S4SeZn5 [Imm2], (100) slab, 5.7 Å film by r2SCAN -> mean distance to the nearest neighbour 2.288 Å, distance between the film's outermost nuclei 4.298 Å, shortest distance between two atoms 2.252 Å
NbSi2Ti [Immm], (100) slab, 5.4 Å film by PBE -> mean distance to the nearest neighbour 2.584 Å, distance between the film's outermost nuclei 3.675 Å, shortest distance between two atoms 2.556 Å
MnFeCo [Fmm2], (100) surface, 6.8 Å film by PBEsol -> mean distance to the nearest neighbour 2.361 Å, distance between the film's outermost nuclei 5.856 Å, shortest distance between two atoms 2.291 Å
tetragonal diiron boride, (101) slab, 4.8 Å film by PBEsol -> mean distance to the nearest neighbour 2.042 Å, distance between the film's outermost nuclei 3.577 Å, shortest distance between two atoms 1.981 Å